Relaxed structures from a DFT study of an adlayer of EtCp on Al-terminated NiAl(100)

They can include metastable forms and reference structures, such as a clean host or a free molecule. Learned potentials proposed many of the starting structures, and made any amorphous part.

A slab (Al72C21H27Ni54), relaxed in rev-vdW-DF2 with the first 72 atoms held:
174
Lattice="12.2214 0 0 0 12.2214 0 0 0 30" pbc="T T F"
Al 2.037 0 6
Al 6.111 0 6
Al 10.184 0 6
Al 0 2.037 6
Al 4.074 2.037 6
Al 8.148 2.037 6
Al 2.037 4.074 6
Al 6.111 4.074 6
Al 10.184 4.074 6
Al 0 6.111 6
Al 4.074 6.111 6
Al 8.148 6.111 6
Al 2.037 8.148 6
Al 6.111 8.148 6
Al 10.184 8.148 6
Al 0 10.184 6
Al 4.074 10.184 6
Al 8.148 10.184 6
Ni 0 0 7.44
Ni 4.074 0 7.44
Ni 8.148 0 7.44
Ni 2.037 2.037 7.44
Ni 6.111 2.037 7.44
Ni 10.184 2.037 7.44
Ni 0 4.074 7.44
Ni 4.074 4.074 7.44
Ni 8.148 4.074 7.44
Ni 2.037 6.111 7.44
Ni 6.111 6.111 7.44
Ni 10.184 6.111 7.44
Ni 0 8.148 7.44
Ni 4.074 8.148 7.44
Ni 8.148 8.148 7.44
Ni 2.037 10.184 7.44
Ni 6.111 10.184 7.44
Ni 10.184 10.184 7.44
Al 2.037 0 8.881
Al 6.111 0 8.881
Al 10.184 0 8.881
Al 0 2.037 8.881
Al 4.074 2.037 8.881
Al 8.148 2.037 8.881
Al 2.037 4.074 8.881
Al 6.111 4.074 8.881
Al 10.184 4.074 8.881
Al 0 6.111 8.881
Al 4.074 6.111 8.881
Al 8.148 6.111 8.881
Al 2.037 8.148 8.881
Al 6.111 8.148 8.881
Al 10.184 8.148 8.881
Al 0 10.184 8.881
Al 4.074 10.184 8.881
Al 8.148 10.184 8.881
Ni 0 0 10.321
Ni 4.074 0 10.321
Ni 8.148 0 10.321
Ni 2.037 2.037 10.321
Ni 6.111 2.037 10.321
Ni 10.184 2.037 10.321
Ni 0 4.074 10.321
Ni 4.074 4.074 10.321
Ni 8.148 4.074 10.321
Ni 2.037 6.111 10.321
Ni 6.111 6.111 10.321
Ni 10.184 6.111 10.321
Ni 0 8.148 10.321
Ni 4.074 8.148 10.321
Ni 8.148 8.148 10.321
Ni 2.037 10.184 10.321
Ni 6.111 10.184 10.321
Ni 10.184 10.184 10.321
Al 10.198 4.074 11.746
Al 4.074 10.199 11.745
Al 12.219 10.171 11.747
Al 10.17 12.219 11.745
Al 4.071 2.044 11.778
Al 8.148 2.037 11.753
Al 12.219 2.034 11.753
Al 2.044 4.07 11.778
Al 6.11 4.084 11.758
Al 4.084 6.109 11.758
Al 8.149 6.122 11.757
Al 12.219 6.103 11.773
Al 2.036 8.148 11.753
Al 6.121 8.149 11.758
Al 10.183 8.144 11.777
Al 8.144 10.184 11.777
Al 2.034 12.219 11.754
Al 6.102 12.219 11.774
Ni 8.164 4.088 13.138
Ni 4.087 8.164 13.137
Ni 12.202 12.202 13.137
Ni 1.996 1.995 13.22
Ni 10.185 2.03 13.215
Ni 6.139 2.086 13.209
Ni 2.085 6.138 13.207
Ni 6.112 6.113 13.233
Ni 0.04 8.164 13.249
Ni 2.03 10.186 13.215
Ni 10.222 10.222 13.249
Ni 8.162 0.042 13.25
Ni 12.207 4.011 13.254
Ni 4.123 4.122 13.266
Ni 10.146 6.065 13.269
Ni 8.111 8.113 13.266
Ni 6.065 10.148 13.269
Ni 4.011 12.208 13.256
Al 6.083 0.028 14.537
Al 0.027 6.084 14.535
Al 10.193 8.145 14.543
Al 8.146 10.194 14.542
Al 10.195 0.019 14.615
Al 4.066 2.054 14.576
Al 8.144 2.057 14.637
Al 10.169 4.037 14.609
Al 2.054 4.066 14.574
Al 2.057 8.143 14.634
Al 0.021 10.194 14.621
Al 4.035 10.168 14.606
Al 12.217 2.005 14.66
Al 6.134 4.077 14.674
Al 4.077 6.133 14.675
Al 8.124 6.088 14.661
Al 6.087 8.126 14.663
Al 2.006 12.217 14.665
C 12.207 1.108 16.494
C 8.136 2.903 16.492
C 7.075 4.069 16.489
C 4.068 7.075 16.489
C 2.893 8.125 16.494
C 1.094 12.2 16.493
C 7.926 5.363 16.637
C 5.357 7.937 16.631
C 10.891 0.342 16.687
C 0.3 10.885 16.655
C 9.459 3.598 16.764
C 3.573 9.449 16.777
H 10.472 6.7 16.928
H 6.67 10.497 16.928
C 9.258 4.953 17.032
C 4.932 9.269 17.031
C 11.174 11.212 16.987
H 10.014 0.817 17.145
H 10.332 3.06 17.144
H 3.027 10.321 17.145
H 7.495 6.173 17.24
H 6.162 7.516 17.247
H 10.351 9.244 17.201
H 0.758 10.023 17.16
H 1.793 0.119 17.337
H 0.148 1.82 17.324
H 7.923 2.154 17.278
H 6.376 3.967 17.338
H 12.105 4.793 17.344
H 3.973 6.377 17.34
H 2.138 7.901 17.269
H 4.744 12.113 17.345
H 9.169 10.554 17.362
C 10.205 10.261 17.612
C 10.241 5.89 17.657
C 5.861 10.26 17.655
C 11.539 5.267 18.163
C 5.226 11.552 18.163
H 9.713 6.404 18.482
H 6.379 9.735 18.48
H 12.19 6.035 18.606
H 5.989 12.21 18.603
H 11.345 4.5 18.928
H 4.465 11.349 18.931
C 10.384 10.226 19.139
H 11.4 9.903 19.409
H 9.669 9.523 19.59
H 10.216 11.22 19.58

A slab (Al72C21H27Ni54), relaxed in rev-vdW-DF2 with the first 72 atoms held:
174
Lattice="12.2214 0 0 0 12.2214 0 0 0 30" pbc="T T F"
Al 2.037 0 6
Al 6.111 0 6
Al 10.184 0 6
Al 0 2.037 6
Al 4.074 2.037 6
Al 8.148 2.037 6
Al 2.037 4.074 6
Al 6.111 4.074 6
Al 10.184 4.074 6
Al 0 6.111 6
Al 4.074 6.111 6
Al 8.148 6.111 6
Al 2.037 8.148 6
Al 6.111 8.148 6
Al 10.184 8.148 6
Al 0 10.184 6
Al 4.074 10.184 6
Al 8.148 10.184 6
Ni 0 0 7.44
Ni 4.074 0 7.44
Ni 8.148 0 7.44
Ni 2.037 2.037 7.44
Ni 6.111 2.037 7.44
Ni 10.184 2.037 7.44
Ni 0 4.074 7.44
Ni 4.074 4.074 7.44
Ni 8.148 4.074 7.44
Ni 2.037 6.111 7.44
Ni 6.111 6.111 7.44
Ni 10.184 6.111 7.44
Ni 0 8.148 7.44
Ni 4.074 8.148 7.44
Ni 8.148 8.148 7.44
Ni 2.037 10.184 7.44
Ni 6.111 10.184 7.44
Ni 10.184 10.184 7.44
Al 2.037 0 8.881
Al 6.111 0 8.881
Al 10.184 0 8.881
Al 0 2.037 8.881
Al 4.074 2.037 8.881
Al 8.148 2.037 8.881
Al 2.037 4.074 8.881
Al 6.111 4.074 8.881
Al 10.184 4.074 8.881
Al 0 6.111 8.881
Al 4.074 6.111 8.881
Al 8.148 6.111 8.881
Al 2.037 8.148 8.881
Al 6.111 8.148 8.881
Al 10.184 8.148 8.881
Al 0 10.184 8.881
Al 4.074 10.184 8.881
Al 8.148 10.184 8.881
Ni 0 0 10.321
Ni 4.074 0 10.321
Ni 8.148 0 10.321
Ni 2.037 2.037 10.321
Ni 6.111 2.037 10.321
Ni 10.184 2.037 10.321
Ni 0 4.074 10.321
Ni 4.074 4.074 10.321
Ni 8.148 4.074 10.321
Ni 2.037 6.111 10.321
Ni 6.111 6.111 10.321
Ni 10.184 6.111 10.321
Ni 0 8.148 10.321
Ni 4.074 8.148 10.321
Ni 8.148 8.148 10.321
Ni 2.037 10.184 10.321
Ni 6.111 10.184 10.321
Ni 10.184 10.184 10.321
Al 10.198 4.074 11.744
Al 4.074 10.199 11.746
Al 12.219 10.168 11.748
Al 10.17 12.218 11.745
Al 4.071 2.044 11.778
Al 8.147 2.036 11.752
Al 12.219 2.032 11.752
Al 2.045 4.071 11.779
Al 6.108 4.083 11.759
Al 0 6.103 11.774
Al 4.084 6.109 11.758
Al 8.15 6.122 11.756
Al 2.035 8.148 11.754
Al 6.12 8.149 11.756
Al 10.184 8.145 11.776
Al 8.144 10.184 11.776
Al 2.034 12.219 11.755
Al 6.102 12.219 11.773
Ni 8.163 4.087 13.136
Ni 4.088 8.164 13.138
Ni 12.201 12.2 13.137
Ni 8.163 0.042 13.249
Ni 1.996 1.999 13.221
Ni 10.185 2.029 13.209
Ni 6.138 2.084 13.21
Ni 12.208 4.009 13.247
Ni 2.088 6.14 13.207
Ni 6.111 6.113 13.232
Ni 2.029 10.186 13.216
Ni 10.221 10.224 13.249
Ni 4.121 4.124 13.27
Ni 10.156 6.069 13.265
Ni 8.11 8.116 13.26
Ni 0.04 8.156 13.26
Ni 6.066 10.147 13.268
Ni 4.012 12.21 13.256
Al 6.084 0.027 14.537
Al 0.034 6.073 14.547
Al 10.188 8.148 14.539
Al 8.146 10.194 14.544
Al 10.194 0.022 14.617
Al 4.065 2.055 14.575
Al 8.143 2.056 14.638
Al 10.169 4.037 14.6
Al 2.05 4.07 14.581
Al 8.128 6.088 14.646
Al 2.058 8.144 14.637
Al 0.019 10.194 14.62
Al 4.037 10.169 14.606
Al 12.217 2.006 14.658
Al 6.136 4.077 14.676
Al 4.079 6.135 14.676
Al 6.089 8.126 14.662
Al 2.005 12.218 14.662
C 12.202 1.105 16.489
C 8.142 2.902 16.493
C 7.077 4.067 16.493
C 4.072 7.077 16.49
C 2.9 8.131 16.494
C 1.099 12.207 16.492
C 7.923 5.361 16.631
C 5.362 7.937 16.634
C 10.886 0.327 16.669
C 9.468 3.605 16.733
C 0.318 10.893 16.674
C 3.584 9.455 16.774
H 6.683 10.492 16.93
C 9.265 4.965 16.986
C 4.942 9.269 17.032
C 11.19 11.2 16.99
H 10.018 0.797 17.149
H 10.354 3.088 17.116
H 10.248 6.862 17.076
H 3.041 10.328 17.145
H 7.5 6.186 17.217
H 6.169 7.515 17.248
H 0.783 10.024 17.156
H 1.805 0.139 17.329
H 0.133 1.814 17.324
H 7.941 2.159 17.287
H 6.38 3.965 17.343
H 3.975 6.38 17.341
H 2.147 7.911 17.273
H 10.469 9.21 17.311
H 9.202 10.448 17.265
H 4.766 12.116 17.346
H 11.289 5.483 17.47
C 10.269 5.886 17.599
C 10.23 10.244 17.619
C 5.873 10.257 17.657
C 5.243 11.552 18.164
H 6.389 9.731 18.483
H 6.008 12.206 18.607
H 4.478 11.353 18.93
C 9.978 6.109 19.092
H 8.982 6.552 19.24
C 10.279 10.352 19.153
H 10.725 6.789 19.528
H 11.285 10.123 19.533
H 10.013 11.366 19.485
H 10.012 5.16 19.647
H 9.57 9.643 19.606

A slab (Al72C28H36Ni54), relaxed in rev-vdW-DF2 with the first 72 atoms held:
190
Lattice="12.2214 0 0 0 12.2214 0 0 0 30" pbc="T T F"
Al 2.037 0 6
Al 6.111 0 6
Al 10.184 0 6
Al 0 2.037 6
Al 4.074 2.037 6
Al 8.148 2.037 6
Al 2.037 4.074 6
Al 6.111 4.074 6
Al 10.184 4.074 6
Al 0 6.111 6
Al 4.074 6.111 6
Al 8.148 6.111 6
Al 2.037 8.148 6
Al 6.111 8.148 6
Al 10.184 8.148 6
Al 0 10.184 6
Al 4.074 10.184 6
Al 8.148 10.184 6
Ni 0 0 7.44
Ni 4.074 0 7.44
Ni 8.148 0 7.44
Ni 2.037 2.037 7.44
Ni 6.111 2.037 7.44
Ni 10.184 2.037 7.44
Ni 0 4.074 7.44
Ni 4.074 4.074 7.44
Ni 8.148 4.074 7.44
Ni 2.037 6.111 7.44
Ni 6.111 6.111 7.44
Ni 10.184 6.111 7.44
Ni 0 8.148 7.44
Ni 4.074 8.148 7.44
Ni 8.148 8.148 7.44
Ni 2.037 10.184 7.44
Ni 6.111 10.184 7.44
Ni 10.184 10.184 7.44
Al 2.037 0 8.881
Al 6.111 0 8.881
Al 10.184 0 8.881
Al 0 2.037 8.881
Al 4.074 2.037 8.881
Al 8.148 2.037 8.881
Al 2.037 4.074 8.881
Al 6.111 4.074 8.881
Al 10.184 4.074 8.881
Al 0 6.111 8.881
Al 4.074 6.111 8.881
Al 8.148 6.111 8.881
Al 2.037 8.148 8.881
Al 6.111 8.148 8.881
Al 10.184 8.148 8.881
Al 0 10.184 8.881
Al 4.074 10.184 8.881
Al 8.148 10.184 8.881
Ni 0 0 10.321
Ni 4.074 0 10.321
Ni 8.148 0 10.321
Ni 2.037 2.037 10.321
Ni 6.111 2.037 10.321
Ni 10.184 2.037 10.321
Ni 0 4.074 10.321
Ni 4.074 4.074 10.321
Ni 8.148 4.074 10.321
Ni 2.037 6.111 10.321
Ni 6.111 6.111 10.321
Ni 10.184 6.111 10.321
Ni 0 8.148 10.321
Ni 4.074 8.148 10.321
Ni 8.148 8.148 10.321
Ni 2.037 10.184 10.321
Ni 6.111 10.184 10.321
Ni 10.184 10.184 10.321
Al 2.024 0.007 11.744
Al 4.071 2.048 11.745
Al 8.14 2.024 11.725
Al 6.101 4.072 11.747
Al 4.095 6.112 11.741
Al 2.035 8.158 11.744
Al 0.001 10.181 11.748
Al 8.134 10.171 11.746
Al 6.112 0.006 11.751
Al 10.184 0.005 11.752
Al 0.008 2.04 11.756
Al 2.03 4.061 11.761
Al 10.193 4.08 11.755
Al 8.155 6.12 11.766
Al 12.217 6.12 11.755
Al 6.12 8.147 11.753
Al 10.188 8.135 11.752
Al 4.074 10.18 11.753
Ni 4.054 0.014 13.126
Ni 8.151 4.061 13.119
Ni 2.062 6.118 13.117
Ni 10.164 10.176 13.128
Ni 6.094 2.038 13.193
Ni 10.152 2.045 13.199
Ni 4.061 4.069 13.245
Ni 12.207 4.132 13.215
Ni 6.144 6.07 13.221
Ni 0.001 8.162 13.187
Ni 4.046 8.153 13.226
Ni 2.037 10.188 13.228
Ni 6.098 10.235 13.206
Ni 8.149 12.204 13.237
Ni 12.215 12.178 13.197
Ni 2.087 2.03 13.259
Ni 10.186 6.108 13.259
Ni 8.211 8.124 13.269
Al 0 2.034 14.493
Al 8.131 2.046 14.518
Al 6.123 8.149 14.476
Al 6.097 0.025 14.636
Al 10.209 0.006 14.605
Al 4.087 2.025 14.634
Al 1.996 4.095 14.617
Al 6.113 4.055 14.607
Al 10.199 4.062 14.643
Al 4.082 6.112 14.556
Al 0.019 6.164 14.641
Al 2.03 8.149 14.607
Al 10.221 8.16 14.641
Al 4.092 10.198 14.606
Al 8.141 10.182 14.578
Al 12.212 10.167 14.636
Al 2.025 12.207 14.584
Al 8.154 6.061 14.682
C 5.158 0.03 16.457
C 6.89 4.122 16.526
C 9.395 4.111 16.548
C 1.894 4.966 16.483
C 8.14 5.061 16.485
C 0.975 6.233 16.451
C 11.286 10.188 16.462
C 4.139 11.052 16.458
C 10.279 11.401 16.474
C 4.26 1.3 16.612
C 1.954 7.448 16.552
C 10.38 8.92 16.594
C 8.81 2.756 16.745
H 1.324 2.194 16.838
C 7.434 2.775 16.789
C 3.24 5.493 16.811
C 8.955 10.778 16.787
C 2.805 11.685 16.76
C 3.261 6.868 16.935
H 4.732 8.436 16.882
C 2.942 0.822 17.021
H 6.823 1.903 17.032
H 9.415 1.875 16.988
H 7.744 7.705 16.962
C 9.051 9.41 16.977
H 4.079 4.859 17.116
H 1.955 11.097 17.117
H 8.08 11.352 17.113
H 4.653 2.115 17.238
H 1.555 4.226 17.22
H 6.107 4.417 17.245
H 10.78 8.114 17.227
H 1.611 8.261 17.213
H 4.387 10.326 17.247
H 10.543 12.163 17.228
H 0.298 6.232 17.321
H 11.974 10.249 17.328
H 5.837 12.16 17.328
H 8.143 5.721 17.37
H 11.34 3.926 17.515
H 10.659 5.551 17.506
C 4.411 7.612 17.544
C 1.898 1.689 17.647
C 10.397 4.49 17.649
H 5.275 6.931 17.635
C 7.963 8.585 17.592
H 7.037 9.184 17.638
H 0.331 0.215 18.014
H 2.41 2.502 18.19
C 0.914 0.967 18.565
C 4.054 8.186 18.924
H 3.226 8.907 18.855
H 0.203 1.684 19.003
H 9.242 7.47 18.977
C 8.345 8.106 19.002
C 9.885 4.279 19.079
H 8.929 4.8 19.247
H 9.718 3.212 19.291
H 1.436 0.454 19.387
H 7.526 7.517 19.441
H 4.92 8.707 19.36
H 3.751 7.385 19.614
H 8.551 8.96 19.665
H 10.609 4.66 19.817

A slab (Al72C28H36Ni54), relaxed in rev-vdW-DF2 with the first 72 atoms held:
190
Lattice="12.2214 0 0 0 12.2214 0 0 0 30" pbc="T T F"
Al 2.037 0 6
Al 6.111 0 6
Al 10.184 0 6
Al 0 2.037 6
Al 4.074 2.037 6
Al 8.148 2.037 6
Al 2.037 4.074 6
Al 6.111 4.074 6
Al 10.184 4.074 6
Al 0 6.111 6
Al 4.074 6.111 6
Al 8.148 6.111 6
Al 2.037 8.148 6
Al 6.111 8.148 6
Al 10.184 8.148 6
Al 0 10.184 6
Al 4.074 10.184 6
Al 8.148 10.184 6
Ni 0 0 7.44
Ni 4.074 0 7.44
Ni 8.148 0 7.44
Ni 2.037 2.037 7.44
Ni 6.111 2.037 7.44
Ni 10.184 2.037 7.44
Ni 0 4.074 7.44
Ni 4.074 4.074 7.44
Ni 8.148 4.074 7.44
Ni 2.037 6.111 7.44
Ni 6.111 6.111 7.44
Ni 10.184 6.111 7.44
Ni 0 8.148 7.44
Ni 4.074 8.148 7.44
Ni 8.148 8.148 7.44
Ni 2.037 10.184 7.44
Ni 6.111 10.184 7.44
Ni 10.184 10.184 7.44
Al 2.037 0 8.881
Al 6.111 0 8.881
Al 10.184 0 8.881
Al 0 2.037 8.881
Al 4.074 2.037 8.881
Al 8.148 2.037 8.881
Al 2.037 4.074 8.881
Al 6.111 4.074 8.881
Al 10.184 4.074 8.881
Al 0 6.111 8.881
Al 4.074 6.111 8.881
Al 8.148 6.111 8.881
Al 2.037 8.148 8.881
Al 6.111 8.148 8.881
Al 10.184 8.148 8.881
Al 0 10.184 8.881
Al 4.074 10.184 8.881
Al 8.148 10.184 8.881
Ni 0 0 10.321
Ni 4.074 0 10.321
Ni 8.148 0 10.321
Ni 2.037 2.037 10.321
Ni 6.111 2.037 10.321
Ni 10.184 2.037 10.321
Ni 0 4.074 10.321
Ni 4.074 4.074 10.321
Ni 8.148 4.074 10.321
Ni 2.037 6.111 10.321
Ni 6.111 6.111 10.321
Ni 10.184 6.111 10.321
Ni 0 8.148 10.321
Ni 4.074 8.148 10.321
Ni 8.148 8.148 10.321
Ni 2.037 10.184 10.321
Ni 6.111 10.184 10.321
Ni 10.184 10.184 10.321
Al 2.025 0.003 11.737
Al 0.003 2.04 11.745
Al 4.073 2.046 11.744
Al 8.138 2.023 11.726
Al 6.101 4.072 11.746
Al 4.095 6.112 11.74
Al 2.036 8.157 11.745
Al 0.003 10.179 11.75
Al 8.135 10.172 11.748
Al 6.114 0.005 11.753
Al 10.181 0.004 11.752
Al 2.029 4.066 11.756
Al 10.191 4.081 11.755
Al 8.155 6.121 11.767
Al 12.217 6.122 11.755
Al 6.121 8.148 11.754
Al 10.189 8.136 11.754
Al 4.077 10.177 11.752
Ni 4.058 0.007 13.123
Ni 8.148 4.061 13.119
Ni 2.061 6.117 13.117
Ni 10.166 10.177 13.133
Ni 2.079 2.036 13.234
Ni 6.09 2.037 13.197
Ni 10.145 2.044 13.197
Ni 4.059 4.066 13.242
Ni 12.204 4.134 13.212
Ni 6.143 6.071 13.22
Ni 0.004 8.16 13.191
Ni 4.048 8.152 13.229
Ni 2.043 10.183 13.234
Ni 6.102 10.238 13.21
Ni 8.147 12.205 13.245
Ni 12.214 12.178 13.196
Ni 10.187 6.11 13.261
Ni 8.215 8.127 13.271
Al 8.128 2.048 14.522
Al 12.218 2.038 14.466
Al 6.127 8.148 14.475
Al 6.092 0.031 14.648
Al 10.211 0.005 14.608
Al 4.073 2.023 14.631
Al 1.996 4.093 14.609
Al 6.11 4.056 14.605
Al 10.194 4.063 14.643
Al 4.081 6.108 14.553
Al 0.02 6.16 14.645
Al 2.033 8.142 14.614
Al 10.225 8.162 14.647
Al 4.098 10.197 14.605
Al 8.144 10.183 14.581
Al 12.218 10.168 14.638
Al 2.029 12.216 14.554
Al 8.154 6.063 14.681
C 5.137 0.041 16.468
C 6.88 4.139 16.53
C 9.384 4.1 16.545
C 1.895 4.94 16.485
C 8.139 5.064 16.484
C 0.978 6.21 16.455
C 11.301 10.193 16.467
C 4.184 11.016 16.483
C 10.305 11.413 16.486
C 4.174 1.279 16.574
C 1.962 7.424 16.555
C 10.386 8.93 16.594
C 8.781 2.748 16.738
C 7.405 2.79 16.799
C 3.242 5.463 16.813
C 8.981 10.803 16.814
C 2.844 11.569 16.808
C 2.853 0.72 16.946
H 1.397 2.301 16.87
C 3.269 6.838 16.935
H 4.753 8.393 16.879
H 6.779 1.927 17.041
H 9.375 1.861 16.985
H 7.742 7.735 16.954
C 9.059 9.432 16.983
H 4.078 4.825 17.113
H 1.989 10.951 17.104
H 8.107 11.384 17.132
H 1.56 4.201 17.227
H 6.094 4.446 17.239
H 10.781 8.126 17.235
H 1.622 8.23 17.226
H 4.492 10.269 17.229
H 10.589 12.18 17.23
H 4.516 2.076 17.253
H 0.303 6.21 17.326
H 11.991 10.248 17.331
H 5.808 0.001 17.35
H 8.151 5.726 17.367
C 1.714 1.488 17.547
H 11.321 3.885 17.521
H 10.664 5.521 17.513
C 4.423 7.576 17.545
H 5.282 6.889 17.64
C 7.966 8.609 17.591
H 7.042 9.212 17.64
H 0.844 0.816 17.652
C 10.386 4.463 17.653
H 2.902 2.808 18.83
H 3.247 8.886 18.848
C 2.076 2.086 18.914
C 4.068 8.158 18.921
H 9.236 7.478 18.97
C 8.342 8.117 18.998
C 9.865 4.258 19.081
H 8.919 4.797 19.247
H 1.21 2.612 19.343
H 9.678 3.194 19.291
H 7.52 7.528 19.431
H 4.937 8.672 19.358
H 2.384 1.298 19.618
H 3.755 7.362 19.613
H 8.55 8.965 19.669
H 10.593 4.624 19.821

A slab (Al72C28H36Ni54), relaxed in rev-vdW-DF2 with the first 72 atoms held:
190
Lattice="12.2214 0 0 0 12.2214 0 0 0 30" pbc="T T F"
Al 2.037 0 6
Al 6.111 0 6
Al 10.184 0 6
Al 0 2.037 6
Al 4.074 2.037 6
Al 8.148 2.037 6
Al 2.037 4.074 6
Al 6.111 4.074 6
Al 10.184 4.074 6
Al 0 6.111 6
Al 4.074 6.111 6
Al 8.148 6.111 6
Al 2.037 8.148 6
Al 6.111 8.148 6
Al 10.184 8.148 6
Al 0 10.184 6
Al 4.074 10.184 6
Al 8.148 10.184 6
Ni 0 0 7.44
Ni 4.074 0 7.44
Ni 8.148 0 7.44
Ni 2.037 2.037 7.44
Ni 6.111 2.037 7.44
Ni 10.184 2.037 7.44
Ni 0 4.074 7.44
Ni 4.074 4.074 7.44
Ni 8.148 4.074 7.44
Ni 2.037 6.111 7.44
Ni 6.111 6.111 7.44
Ni 10.184 6.111 7.44
Ni 0 8.148 7.44
Ni 4.074 8.148 7.44
Ni 8.148 8.148 7.44
Ni 2.037 10.184 7.44
Ni 6.111 10.184 7.44
Ni 10.184 10.184 7.44
Al 2.037 0 8.881
Al 6.111 0 8.881
Al 10.184 0 8.881
Al 0 2.037 8.881
Al 4.074 2.037 8.881
Al 8.148 2.037 8.881
Al 2.037 4.074 8.881
Al 6.111 4.074 8.881
Al 10.184 4.074 8.881
Al 0 6.111 8.881
Al 4.074 6.111 8.881
Al 8.148 6.111 8.881
Al 2.037 8.148 8.881
Al 6.111 8.148 8.881
Al 10.184 8.148 8.881
Al 0 10.184 8.881
Al 4.074 10.184 8.881
Al 8.148 10.184 8.881
Ni 0 0 10.321
Ni 4.074 0 10.321
Ni 8.148 0 10.321
Ni 2.037 2.037 10.321
Ni 6.111 2.037 10.321
Ni 10.184 2.037 10.321
Ni 0 4.074 10.321
Ni 4.074 4.074 10.321
Ni 8.148 4.074 10.321
Ni 2.037 6.111 10.321
Ni 6.111 6.111 10.321
Ni 10.184 6.111 10.321
Ni 0 8.148 10.321
Ni 4.074 8.148 10.321
Ni 8.148 8.148 10.321
Ni 2.037 10.184 10.321
Ni 6.111 10.184 10.321
Ni 10.184 10.184 10.321
Al 2.024 0.007 11.744
Al 4.071 2.048 11.745
Al 8.14 2.024 11.724
Al 6.101 4.072 11.747
Al 4.095 6.112 11.741
Al 2.035 8.158 11.744
Al 0.001 10.181 11.748
Al 8.133 10.171 11.746
Al 6.112 0.006 11.751
Al 10.184 0.005 11.752
Al 0.008 2.04 11.755
Al 2.031 4.062 11.761
Al 10.193 4.08 11.755
Al 8.155 6.12 11.765
Al 12.217 6.12 11.755
Al 6.119 8.147 11.754
Al 10.187 8.135 11.752
Al 4.074 10.18 11.753
Ni 4.054 0.014 13.126
Ni 8.15 4.061 13.119
Ni 2.062 6.119 13.117
Ni 10.163 10.176 13.128
Ni 6.094 2.038 13.193
Ni 10.152 2.045 13.199
Ni 4.061 4.07 13.245
Ni 12.207 4.132 13.215
Ni 6.144 6.07 13.221
Ni 0 8.162 13.186
Ni 4.045 8.153 13.227
Ni 2.037 10.188 13.228
Ni 6.097 10.235 13.206
Ni 8.149 12.204 13.237
Ni 12.215 12.178 13.197
Ni 2.087 2.03 13.259
Ni 10.185 6.108 13.258
Ni 8.21 8.124 13.268
Al 0 2.034 14.493
Al 8.131 2.046 14.518
Al 6.123 8.149 14.476
Al 6.097 0.026 14.635
Al 10.209 0.006 14.605
Al 4.087 2.026 14.633
Al 1.996 4.095 14.617
Al 6.113 4.055 14.607
Al 10.199 4.062 14.642
Al 4.081 6.112 14.558
Al 0.018 6.164 14.64
Al 2.028 8.15 14.607
Al 10.22 8.16 14.641
Al 4.092 10.198 14.606
Al 8.14 10.182 14.578
Al 12.211 10.167 14.636
Al 2.024 12.207 14.584
Al 8.154 6.061 14.682
C 5.157 0.032 16.456
C 6.89 4.122 16.526
C 9.395 4.11 16.547
C 1.895 4.969 16.481
C 8.14 5.061 16.485
C 0.972 6.233 16.451
C 11.285 10.188 16.462
C 4.138 11.054 16.457
C 10.279 11.401 16.474
C 4.26 1.302 16.612
C 1.948 7.451 16.553
C 10.377 8.92 16.593
C 8.81 2.755 16.744
H 1.326 2.199 16.835
C 7.434 2.775 16.789
C 3.241 5.5 16.809
C 8.954 10.78 16.787
C 2.803 11.689 16.757
C 3.255 6.876 16.939
H 4.726 8.442 16.884
C 2.943 0.826 17.021
H 6.823 1.903 17.032
H 9.414 1.874 16.987
H 7.741 7.706 16.959
C 9.048 9.411 16.976
H 4.08 4.869 17.117
H 1.953 11.102 17.116
H 8.079 11.354 17.111
H 4.655 2.118 17.236
H 1.559 4.23 17.221
H 6.107 4.417 17.245
H 10.777 8.114 17.227
H 1.601 8.264 17.21
H 4.383 10.33 17.248
H 10.543 12.164 17.228
H 0.295 6.229 17.32
H 11.973 10.248 17.328
H 5.837 12.161 17.327
H 8.143 5.72 17.37
H 11.341 3.926 17.512
H 10.659 5.55 17.506
C 1.899 1.694 17.645
C 10.398 4.488 17.648
C 4.401 7.623 17.55
C 7.96 8.586 17.589
H 7.033 9.185 17.632
H 5.264 6.942 17.652
H 0.33 0.222 18.012
H 2.411 2.507 18.188
C 0.914 0.973 18.563
H 3.208 8.929 18.843
C 4.035 8.208 18.923
H 0.203 1.691 19
H 9.234 7.474 18.979
C 8.337 8.11 19
C 9.886 4.276 19.078
H 8.931 4.797 19.248
H 9.719 3.208 19.289
H 1.435 0.461 19.385
H 7.517 7.521 19.438
H 4.898 8.731 19.361
H 3.726 7.412 19.618
H 8.541 8.964 19.663
H 10.611 4.655 19.816
